## hexagonal Sc2Y3Sb3 (P63/mcm)
DFT (r2SCAN) results
calculated density: 5.85 g/cm^3
signed distance to the hull of all other phases (positive above): 41 meV per atom
atomization energy per atom: 4.57 eV atom⁻¹
total DOS at the Fermi energy: 0.59 per eV per atom

## Zr4Si3Sb5 (P-42m)
DFT (r2SCAN) results
net spin moment: 0.00 μB per atom

## monoclinic Y6Sb5Te (C2/m), (1 0 -1) surface plane
r2SCAN+rVV10 results
electron work function: 3.67 eV

## monoclinic AgMn15Sr8Sb16 (Cm)
r2SCAN+rVV10 results
atomic volume: 27.7 Å³ per atom